With DFT (r2SCAN), we obtain for Lu1 O9 P3 (space group Cc) (300 K) a lattice heat conductivity of 1.2 W/m·K, an isotope-pure lattice thermal conductivity (LTC) of 1.2 W/m·K, a polycrystalline lattice thermal conductivity (100 nm grain size) of 1.0 W/m·K, a lattice thermal diffusivity (D$_{lat}$) of 0.65 mm²/s and an anharmonic linewidth/frequency (heat-capacity-weighted, %) of 3.0.
Calculations on Co3 S8 (space group R$\bar{3}$) with r2SCAN + SOC yield a local orbital moment on Co for spin quantisation along the c axis of 0.017 μ_B.